Simulation summary

## Ba3TeO6 in P21/c, (100) surface
DFT (r2SCAN) results
surface energy: 0.9 J/m2

## TeSeO4 in P42/m, No. 84, (101) surface plane
r²SCAN+rVV10 results
remark: perhaps lowered by a distortion
surface energy: 0.5 J/m2

## (C2H6)(CH4)(HCl)2(PBrF2) in P1, No. 1, (1-10) surface plane
r²SCAN+rVV10 results
remark: perhaps lowered by a distortion
surface energy: 0.1 J/m2

## LuCu6Ta7O22 in C2, No. 5, (100) surface plane
DFT (r2SCAN) results
surface energy: 0.7 J/m2

## TlAlGe2O6 in I41/a, No. 88, (100) surface plane
DFT (r2SCAN) results
surface energy: 1.0 J/m2

## NiAl2 in Fm-3m, No. 225, (211) surface plane, NM calculation
DFT (r2SCAN) results
surface energy: 1.5 J/m2

## fcc cobalt, (110) surface plane
DFT (r2SCAN) results
surface energy: 2.8 J/m2
measured: Co (Fm-3m): mean surface energy 1.95 J/m² (solid at melting point)

## half-Heusler HfCoBi, (210) surface plane, NM calculation
DFT (r2SCAN) results
surface energy: 1.8 J/m2

## Co5B16 in Pmma, No. 51, (201) surface plane, NM calculation
DFT (r2SCAN) results
surface energy: 2.4 J/m2

## NaAlTi7O16 in Pmm2, No. 25, (010) surface plane
DFT (r2SCAN) results
remark: perhaps lowered by a distortion
surface energy: 0.4 J/m2

## L10 MnIr, (100) surface plane
DFT (r2SCAN) results
surface energy: 2.7 J/m2

## ScNb in Pm-3m, (210) surface
DFT (r2SCAN) results
remark: perhaps lowered by a distortion
surface energy: 1.5 J/m2

## FeAl3N4 in P63mc, No. 186, (10-10) surface plane
DFT (PBEsol) results
surface energy: 1.8 J/m2

## zincblende copper(I) chloride, (110) surface plane
r²SCAN+rVV10 results
remark: perhaps lowered by a distortion
surface energy: 0.2 J/m2

## half-Heusler FeTiTe, (100) surface plane, NM calculation
r²SCAN+rVV10 results
surface energy: 2.2 J/m2

## (BF3)(PF3) in P212121, No. 19, (210) surface plane
r²SCAN+rVV10 results
remark: perhaps lowered by a distortion
surface energy: 0.1 J/m2

## CaInSi in P3m1, No. 156, (01-12) surface plane
DFT (r2SCAN) results
remark: perhaps lowered by a distortion
surface energy: 0.6 J/m2

## Tc3H in R-3c, No. 167, (10-17) surface plane
DFT (r2SCAN) results
surface energy: 2.8 J/m2

## Nb19Ge5 in Pmmm, No. 47, (103) surface plane
DFT (r2SCAN) results
surface energy: 2.2 J/m2

## PtGe2S2 in R-3, (10-10) surface
r²SCAN+rVV10 results
surface energy: 0.9 J/m2

## LiCuTe in I-4c2, No. 120, (001) surface plane
DFT (r2SCAN) results
surface energy: 0.3 J/m2

## Zr2Ir2GeTe in P-4m2, No. 115, (001) surface plane
DFT (PBEsol) results
remark: may be polar
surface energy: 1.9 J/m2

## HoCoSn in Pnma, No. 62, (101) surface plane
DFT (r2SCAN) results
surface energy: 1.1 J/m2

## CuBe3BS5 in C2221, No. 20, (501) surface plane
DFT (r2SCAN) results
surface energy: 0.7 J/m2